Simulation summary

Formula	Case	Method	Remark	Shortest bond from adsorbate N to surface Ge [Å]
N adatom on H-terminated Ge(110) (one H per top-layer Ge atom)	coverage 0.74 per nm²	r2SCAN+rVV10	at best metastable, as a reacted form is lower in r2SCAN+rVV10; a bond of the surface opens	1.85